Calculated properties

When the (110) surface of InCu₂Gd₂ (P4/mbm, #127) (a half layer of In termination above Gd) is calculated with r²SCAN, the moment within spheres of topmost atoms (Gd) is 7.23 μB.
We ran r²SCAN+rVV10 on the (011) surface of OsK₂COBr₅ (Pnma, #62) (O termination above KBr) and found that its moment within spheres of topmost atoms (Os) is 0.43 μB.
We ran r²SCAN on the (100) surface of YCo4B4 (P42/nmc) (ending in B over half a plane of Co and YCo2B2) and found that its moment within spheres of topmost atoms (Co) is 1.22 μB.
We ran r²SCAN on the (101̄1) surface of Ir₃MnCa₂ (R3̄m, #166) (a half layer of Ir termination above Ca) and found that its moment within spheres of topmost atoms (Mn) is 3.69 μB.
When the (131) surface of Ca5CuO6 (C2/m) (ending in Ca5CuO6 over Ca5CuO6) is calculated with r²SCAN, the moment within spheres of topmost atoms (Cu) is 0.61 μB.
When the (010) surface of C4H14MnN8O6 (P-1) (ending in O (out of HO) over H (out of HO) and H) is calculated with r²SCAN+rVV10, the moment within spheres of topmost atoms (Mn) is 4.18 μB.
We ran r²SCAN+U on the (110) surface of MoScF₆ (Fm3̄m, #225) (a half layer of F termination above ScMoF₂) and found that its moment within spheres of topmost atoms (Mo) is 1.52 μB.
We ran r²SCAN on the (001) surface of SnNbTi (Cmcm, #63) (SnNbTi termination above SnNbTi) and found that its moment within spheres of topmost atoms (Ti) is 0.86 μB.